Q: What does DFT-r2SCAN give for a (010)-oriented orthorhombic Fe2CoNi3 surface (space group Cmmm, #65) (film 5.2 angstroms in thickness)?
A: The magnetic moment is 1.7 Bohr magnetons per atom.

Q: What does DFT-r2SCAN give for a neutral Hg vacancy in Cd2HgZnS4 (space group I-4) (32-atom cell, from the pure elements)?
A: The E_form is 3.2 eV.

Task: estimate the HISS+SOC result for a (110)-oriented tetragonal SnPtO4 surface (space group I41md, #109) (film 4.6 angstroms in thickness) (remark: doubtful: it includes the strain energy of another functional's geometry).
Answer: surface energy σ 1.8 J/m^2

Q: What does DFT-PBEsol give for the (100) surface of La2Sc2Sb2P (space group I4/mmm) (7.2 Å film)?
A: The calculated electronic band gap is 0.0 eV.